Relaxed structures from a DFT study of these cases:
- the reaction Al(acnac)* + F* + Hacnac(g) → Al(acnac)2* + HF(g) (acnac = 4-iminopent-2-en-2-olate) at a top Al atom (originally bonded to 3 F and 3 O) on fluorinated α-Al2O3(0001), with 10.2 F per nm²
- the reaction Al(acnac)2* + F* → Al vacancy + AlF(acnac)2(g) (acnac = 4-iminopent-2-en-2-olate) at a top Al atom (originally bonded to 3 F and 3 O) on fluorinated α-Al2O3(0001), with 10.2 F per nm²
- the reaction Al* + 3 F* → Al vacancy + AlF3(g) at a top Al atom (originally bonded to 3 F and 3 O) on fluorinated α-Al2O3(0001), with 10.2 F per nm²
- the reaction Al* + 3 F* + 2 Hacnac(g) → Al vacancy + AlF(acnac)2(g) + 2 HF(g) (acnac = 4-iminopent-2-en-2-olate) at a top Al atom (originally bonded to 3 F and 3 O) on fluorinated α-Al2O3(0001), with 10.2 F per nm²
- a top Al atom (originally bonded to 3 F and 3 O) carrying 1 acnac (the surface has 1 F fewer; acnac = 4-iminopent-2-en-2-olate) on fluorinated α-Al2O3(0001), with 10.2 F per nm²
- a top Al atom (originally bonded to 3 F and 3 O) carrying 2 acnac (the surface has 2 F fewer; acnac = 4-iminopent-2-en-2-olate) on fluorinated α-Al2O3(0001), with 10.2 F per nm²

They can include metastable forms and reference structures, such as a clean host or a free molecule. Learned potentials proposed many of the starting structures, and made any amorphous part.

A slab (Al56C10F26H16N2O72), relaxed in r2SCAN+rVV10 with the first 42 atoms held:
182
Lattice="12.5758 0 0 -6.2879 10.891 0 0 0 30" pbc="T T F"
F 8.126 1.446 6.001
F 3.639 3.002 6.001
F -0.848 4.56 6
F 7.23 6.113 6.001
F 2.74 7.672 6
F -1.755 9.225 6
F 6.331 10.783 6
Al 0.031 0.167 7.603
Al 8.114 1.724 7.604
Al 3.624 3.28 7.603
Al -0.867 4.836 7.604
Al 7.217 6.391 7.604
Al 2.726 7.947 7.604
Al -1.766 9.503 7.603
F 8.436 0.029 8.319
F 3.944 1.584 8.319
F -0.547 3.14 8.318
F 7.538 4.697 8.318
F 3.046 6.253 8.318
F -1.445 7.808 8.318
F 6.639 9.364 8.318
O 11.106 0.622 8.385
O 1.325 1.072 8.357
O 6.614 2.178 8.385
O 9.409 2.628 8.357
O 2.123 3.734 8.385
O 4.918 4.184 8.357
O -2.368 5.29 8.385
O 0.427 5.74 8.357
O 5.716 6.846 8.385
O -4.065 7.295 8.357
O 1.225 8.402 8.385
O 4.02 8.852 8.357
O -3.267 9.957 8.384
O -0.472 10.407 8.357
Al 5.508 1.033 9.221
Al 1.017 2.589 9.221
Al 9.102 4.145 9.221
Al 4.61 5.701 9.221
Al 0.118 7.257 9.221
Al -4.372 8.813 9.221
Al 3.712 10.369 9.221
Al 2.67 0.477 9.545
Al 10.747 2.029 9.537
Al 1.768 5.133 9.545
Al -2.729 6.694 9.536
Al 5.358 8.247 9.536
Al 0.867 9.809 9.54
Al 6.251 3.578 9.554
O 4.298 0.111 10.476
O 6.815 0.522 10.501
O 9.613 0.907 10.469
O -0.205 1.674 10.458
O 2.328 2.086 10.49
O 5.127 2.452 10.492
O 7.883 3.22 10.477
O 10.408 3.643 10.485
O 0.628 4.013 10.475
O 3.387 4.775 10.469
O 5.917 5.193 10.476
O 8.714 5.569 10.471
O -1.11 6.34 10.463
O 1.421 6.749 10.476
O 4.22 7.119 10.459
O 6.987 7.889 10.458
O -3.065 8.307 10.486
O -0.274 8.688 10.47
O 2.495 9.444 10.461
O 5.022 9.859 10.476
O -4.754 10.236 10.463
Al 0.025 0.019 11.273
Al 8.092 1.567 11.317
Al 3.607 3.122 11.34
Al -0.887 4.684 11.291
Al 7.189 6.229 11.285
Al 2.711 7.774 11.28
Al -1.786 9.355 11.286
Al 0.9 2.602 11.832
Al 8.95 4.166 11.823
Al 4.468 5.684 11.824
Al -0.014 7.25 11.805
Al -4.494 8.808 11.808
Al 3.592 10.345 11.794
Al 5.387 1.057 11.87
O 8.405 0.167 12.639
O 11.182 0.482 12.588
O 1.083 0.949 12.628
O 4.7 4.056 12.641
O 0.194 5.612 12.617
O 5.76 6.737 12.614
O 8.298 7.156 12.627
O 1.272 8.295 12.591
O 3.805 8.691 12.62
O 6.567 9.461 12.626
O -3.199 9.854 12.622
O 3.862 1.67 12.684
O 6.716 2.048 12.691
O 9.214 2.527 12.659
O -0.642 3.24 12.663
O 2.187 3.606 12.658
O 7.44 4.799 12.657
O -2.316 5.157 12.661
O 2.957 6.354 12.658
O -1.512 7.924 12.658
O -0.672 10.285 12.717
Al 10.797 2.048 13.434
Al 0.99 9.911 13.494
Al 2.658 0.554 13.583
Al 1.814 5.208 13.624
Al -2.67 6.799 13.585
Al 5.42 8.337 13.557
Al 6.294 3.652 13.666
Al -0.966 4.683 13.887
Al 7.086 6.245 13.855
Al 2.585 7.786 13.862
Al -1.881 9.334 13.878
Al 6.193 10.828 13.871
Al 8.106 1.607 13.968
Al 3.523 3.097 13.965
F 7.01 0.4 14.709
F 0.575 4.304 14.71
F 8.705 5.689 14.694
O 1.476 6.692 14.735
O 6.778 7.771 14.72
O -3.028 8.246 14.726
O 2.261 9.323 14.664
O 5.034 9.728 14.712
F -2.265 10.802 14.744
O -0.405 1.514 14.766
O 2.453 1.947 14.804
F 5.094 2.749 14.752
O 7.718 3.119 14.83
O 3.179 4.656 14.787
O 6.014 5.147 14.767
O -1.333 6.203 14.767
F 4.141 7.237 14.827
O 9.67 1.109 14.899
O -2.03 3.531 14.931
F -0.373 8.822 14.882
O -4.875 10.537 14.882
Al -4.561 8.818 15.415
Al 4.485 5.551 15.487
Al -0.031 7.123 15.478
Al 3.533 10.235 15.494
Al 8.923 4.048 15.682
Al 1.139 1.442 15.811
Al 10.933 2.034 16.051
H 0.193 3.769 16.465
N 0.207 2.845 16.891
H 8.168 6.179 16.87
F 11.244 0.636 16.979
O 9.579 2.858 17.08
N 8.368 5.204 17.08
F 4.522 5.716 17.135
F -0.068 7.131 17.131
F -4.54 8.542 17.069
F 3.096 9.874 17.067
O 1.632 0.61 17.332
C 0.243 2.956 18.246
C 9.025 2.651 18.284
C 7.947 4.873 18.276
H 9.152 0.523 18.392
H -1.21 4.504 18.485
H 0.442 5.062 18.492
C 1.369 0.798 18.564
C 8.195 3.588 18.828
C -0.205 4.25 18.837
H 6.115 5.737 18.829
H 7.445 6.884 18.787
C 9.379 1.405 18.998
C 0.675 1.919 19.052
C 7.175 5.867 19.073
H 10.458 1.362 19.171
H -4.839 9.697 19.205
H -3.317 10.537 19.326
C -4.391 10.652 19.49
H 7.773 3.371 19.798
H 8.855 1.358 19.95
H -0.197 4.229 19.925
H 0.587 2.027 20.123
H 7.308 5.719 20.144
H -4.595 10.878 20.533

A slab (Al56C10F26H16N2O72), relaxed in r2SCAN+rVV10 with the first 42 atoms held:
182
Lattice="12.5758 0 0 -6.2879 10.891 0 0 0 30" pbc="T T F"
F 8.126 1.446 6.001
F 3.639 3.002 6.001
F -0.848 4.56 6
F 7.23 6.113 6.001
F 2.74 7.672 6
F -1.755 9.225 6
F 6.331 10.783 6
Al 0.031 0.167 7.603
Al 8.114 1.724 7.604
Al 3.624 3.28 7.603
Al -0.867 4.836 7.604
Al 7.217 6.391 7.604
Al 2.726 7.947 7.604
Al -1.766 9.503 7.603
F 8.436 0.029 8.319
F 3.944 1.584 8.319
F -0.547 3.14 8.318
F 7.538 4.697 8.318
F 3.046 6.253 8.318
F -1.445 7.808 8.318
F 6.639 9.364 8.318
O 11.106 0.622 8.385
O 1.325 1.072 8.357
O 6.614 2.178 8.385
O 9.409 2.628 8.357
O 2.123 3.734 8.385
O 4.918 4.184 8.357
O -2.368 5.29 8.385
O 0.427 5.74 8.357
O 5.716 6.846 8.385
O -4.065 7.295 8.357
O 1.225 8.402 8.385
O 4.02 8.852 8.357
O -3.267 9.957 8.384
O -0.472 10.407 8.357
Al 5.508 1.033 9.221
Al 1.017 2.589 9.221
Al 9.102 4.145 9.221
Al 4.61 5.701 9.221
Al 0.118 7.257 9.221
Al -4.372 8.813 9.221
Al 3.712 10.369 9.221
Al 2.67 0.477 9.542
Al 10.748 2.029 9.541
Al 6.253 3.58 9.549
Al 1.765 5.133 9.548
Al -2.728 6.693 9.536
Al 5.357 8.248 9.538
Al 0.868 9.808 9.538
O 4.3 0.107 10.471
O 6.817 0.52 10.499
O 9.617 0.906 10.475
O -0.205 1.672 10.468
O 2.325 2.083 10.489
O 5.129 2.453 10.478
O 7.885 3.22 10.472
O 10.409 3.64 10.489
O 0.622 4.011 10.482
O 3.385 4.777 10.465
O 5.915 5.195 10.471
O 8.714 5.569 10.467
O -1.11 6.337 10.466
O 1.42 6.747 10.478
O 4.217 7.122 10.46
O 6.984 7.893 10.458
O -3.065 8.306 10.483
O -0.273 8.685 10.467
O 2.496 9.446 10.461
O 5.022 9.866 10.487
O -4.753 10.239 10.468
Al 0.027 0.022 11.286
Al 8.094 1.569 11.318
Al 3.609 3.122 11.325
Al -0.895 4.682 11.305
Al 7.188 6.228 11.28
Al 2.708 7.779 11.283
Al -1.783 9.349 11.28
Al 0.891 2.607 11.842
Al 8.948 4.162 11.823
Al 4.46 5.691 11.823
Al -0.013 7.239 11.806
Al -4.499 8.806 11.806
Al 3.599 10.356 11.802
Al 5.4 1.052 11.85
O 8.405 0.165 12.641
O 11.185 0.504 12.628
O 1.081 0.951 12.649
O 3.88 1.674 12.645
O 4.697 4.059 12.627
O 7.433 4.806 12.639
O 0.191 5.601 12.629
O 5.755 6.745 12.609
O 8.295 7.159 12.62
O 1.269 8.29 12.587
O 3.803 8.699 12.625
O 6.572 9.474 12.638
O -3.195 9.849 12.613
O 6.714 2.042 12.672
O 9.207 2.522 12.657
O -0.643 3.223 12.697
O 2.187 3.608 12.655
O -2.314 5.15 12.656
O 2.95 6.353 12.661
O -1.512 7.917 12.655
O -0.671 10.279 12.71
Al 2.701 0.559 13.518
Al 10.767 2.066 13.499
Al 0.986 9.908 13.483
Al 6.288 3.654 13.643
Al 1.802 5.195 13.647
Al -2.672 6.787 13.575
Al 5.421 8.343 13.557
Al 7.076 6.246 13.849
Al 3.537 3.111 13.943
Al -0.966 4.667 13.913
Al 2.577 7.775 13.862
Al -1.876 9.318 13.876
Al 6.184 10.85 13.895
Al 8.098 1.609 13.965
F 7.008 0.4 14.709
O 2.492 1.928 14.739
F 5.096 2.742 14.728
F 8.688 5.696 14.668
O 1.468 6.689 14.739
O 6.775 7.77 14.72
O -3.029 8.234 14.72
O 2.242 9.317 14.659
O 5.046 9.731 14.718
F -2.258 10.796 14.722
O 7.683 3.136 14.782
F 0.563 4.29 14.758
O 3.184 4.655 14.785
O 6.003 5.149 14.753
O -1.345 6.195 14.769
F 4.137 7.243 14.822
O 9.687 1.094 14.906
O -0.374 1.524 14.927
O 10.484 3.525 14.901
F -0.38 8.809 14.888
O -4.863 10.522 14.91
Al -4.556 8.793 15.417
Al 4.484 5.555 15.493
Al -0.04 7.105 15.487
Al 3.527 10.217 15.456
Al 1.256 1.297 15.732
Al 8.871 4.067 15.659
Al 10.882 2.151 16.17
O 9.212 2.746 16.959
H -0.38 4.256 16.968
H 8.571 6.281 16.959
F 3.22 9.759 17.03
N 8.515 5.274 17.083
F 4.535 5.748 17.134
F -0.098 7.097 17.137
F -4.525 8.638 17.078
O 11.254 0.761 17.242
N -0.677 3.336 17.273
F 1.509 1.272 17.355
H 7.626 0.612 17.573
C 8.372 2.538 17.973
C 7.878 4.944 18.183
C 8.139 1.137 18.386
H 9.067 0.593 18.546
C 11.567 0.758 18.505
C -0.471 3.151 18.565
C 7.715 3.584 18.557
H 6.29 9.824 18.674
H 6.191 6.033 18.781
H 7.679 6.982 18.815
H 4.552 9.686 18.87
H -0.197 5.234 19.013
C 7.258 6 19.029
C 5.413 10.304 19.124
C -0.733 1.92 19.2
H 1.237 4.227 19.196
H 7.519 1.092 19.278
H 7.055 3.365 19.384
C 0.154 4.258 19.352
H 7.349 5.763 20.088
H 5.556 10.365 20.2
H -0.495 1.836 20.251
H -0.033 4.143 20.418

A slab (Al56C10F26H16N2O72), relaxed in r2SCAN+rVV10 with the first 42 atoms held:
182
Lattice="12.5758 0 0 -6.2879 10.891 0 0 0 30" pbc="T T F"
F 8.126 1.446 6.001
F 3.639 3.002 6.001
F -0.848 4.56 6
F 7.23 6.113 6.001
F 2.74 7.672 6
F -1.755 9.225 6
F 6.331 10.783 6
Al 0.031 0.167 7.603
Al 8.114 1.724 7.604
Al 3.624 3.28 7.603
Al -0.867 4.836 7.604
Al 7.217 6.391 7.604
Al 2.726 7.947 7.604
Al -1.766 9.503 7.603
F 8.436 0.029 8.319
F 3.944 1.584 8.319
F -0.547 3.14 8.318
F 7.538 4.697 8.318
F 3.046 6.253 8.318
F -1.445 7.808 8.318
F 6.639 9.364 8.318
O 11.106 0.622 8.385
O 1.325 1.072 8.357
O 6.614 2.178 8.385
O 9.409 2.628 8.357
O 2.123 3.734 8.385
O 4.918 4.184 8.357
O -2.368 5.29 8.385
O 0.427 5.74 8.357
O 5.716 6.846 8.385
O -4.065 7.295 8.357
O 1.225 8.402 8.385
O 4.02 8.852 8.357
O -3.267 9.957 8.384
O -0.472 10.407 8.357
Al 5.508 1.033 9.221
Al 1.017 2.589 9.221
Al 9.102 4.145 9.221
Al 4.61 5.701 9.221
Al 0.118 7.257 9.221
Al -4.372 8.813 9.221
Al 3.712 10.369 9.221
Al 2.669 0.477 9.541
Al 10.747 2.03 9.537
Al 1.766 5.133 9.546
Al -2.729 6.692 9.541
Al 5.361 8.246 9.536
Al 0.867 9.81 9.537
Al 6.253 3.581 9.553
O 4.296 0.112 10.47
O 6.813 0.524 10.498
O 9.613 0.905 10.467
O -0.206 1.675 10.455
O 2.326 2.086 10.487
O 5.127 2.455 10.486
O 7.883 3.222 10.475
O 10.409 3.643 10.491
O 0.624 4.014 10.479
O 3.388 4.779 10.465
O 5.918 5.195 10.48
O 8.716 5.569 10.478
O -1.109 6.338 10.47
O 1.419 6.748 10.476
O 4.225 7.12 10.461
O 6.989 7.885 10.463
O -3.064 8.307 10.486
O -0.274 8.687 10.469
O 2.495 9.442 10.459
O 5.023 9.857 10.474
O -4.755 10.235 10.462
Al 0.022 0.02 11.263
Al 8.093 1.57 11.315
Al 3.607 3.128 11.328
Al -0.89 4.684 11.309
Al 7.19 6.225 11.304
Al 2.713 7.771 11.27
Al -1.784 9.357 11.279
Al 0.899 2.606 11.83
Al 8.955 4.168 11.831
Al 4.473 5.686 11.827
Al -0.019 7.247 11.808
Al -4.493 8.799 11.807
Al 3.587 10.346 11.794
Al 5.39 1.063 11.86
O 8.393 0.166 12.626
O 11.18 0.478 12.585
O 1.072 0.946 12.622
O 9.208 2.522 12.65
O 2.189 3.617 12.642
O 4.702 4.056 12.639
O 0.198 5.613 12.636
O 5.77 6.73 12.632
O 8.303 7.157 12.639
O 1.268 8.298 12.59
O 3.808 8.692 12.617
O 6.571 9.45 12.628
O -3.206 9.857 12.618
O 3.863 1.674 12.665
O 6.712 2.05 12.69
O -0.631 3.226 12.681
O 7.444 4.797 12.665
O -2.302 5.152 12.675
O 2.955 6.357 12.652
O -1.516 7.92 12.666
O -0.682 10.29 12.701
Al 10.781 2.046 13.436
Al 2.658 0.567 13.548
Al 0.98 9.919 13.484
Al 1.811 5.207 13.635
Al -2.672 6.787 13.611
Al 5.432 8.319 13.564
Al 6.301 3.65 13.676
Al 2.594 7.804 13.834
Al 3.526 3.11 13.939
Al -0.954 4.665 13.923
Al 7.11 6.236 13.895
Al -1.891 9.342 13.864
Al 6.184 10.806 13.853
Al 8.1 1.6 13.967
F 6.989 0.399 14.702
O 2.423 1.971 14.741
F 5.083 2.743 14.749
F 0.586 4.301 14.748
F 8.71 5.694 14.699
O 1.504 6.715 14.746
O -3.013 8.253 14.74
O 2.267 9.351 14.654
O 5.05 9.705 14.711
F -2.274 10.816 14.734
O -0.445 1.427 14.817
O 7.717 3.109 14.835
O 3.183 4.657 14.777
O 6.012 5.14 14.781
O -1.313 6.205 14.797
F 4.155 7.237 14.8
O 6.797 7.773 14.752
F -0.36 8.855 14.836
O 9.653 1.071 14.877
O 10.537 3.501 14.901
O -4.874 10.555 14.884
Al -0.017 7.165 15.444
Al -4.542 8.825 15.43
Al 4.482 5.552 15.482
Al 3.577 10.19 15.551
Al 8.919 4.014 15.732
Al 1.153 1.391 15.753
Al 10.867 2.006 16.043
H 2.518 8.219 16.675
O -0.023 2.545 16.831
O 10.742 0.395 17.036
F 9.586 2.753 17
F 8.638 5.018 17.032
N 3.13 8.969 16.983
H -0.816 5.014 17.075
F 4.38 5.781 17.121
F 0.103 7.438 17.078
F -4.463 9.014 17.089
N 2.028 1.013 17.39
H 2.53 0.135 17.499
C 0.461 3.43 17.694
C -0.411 4.588 17.995
C 2.375 1.965 18.22
C 10.845 0.153 18.345
C 1.674 3.209 18.285
C 3.389 8.879 18.255
H 0.112 5.363 18.546
H -1.282 4.264 18.574
H 1.975 7.321 18.603
H 4.335 2.437 18.845
H 2.065 3.973 18.943
C 4.124 9.892 18.921
H -0.076 1.334 18.999
H 10.939 2.165 19.033
H 3.652 6.928 18.995
C 2.892 7.713 19.043
H 3.889 0.747 19.135
C 11.438 1.211 19.208
C 3.524 1.772 19.155
H 4.276 9.783 19.984
H 2.724 7.98 20.085
H 3.253 2.05 20.174
H 11.319 0.945 20.255
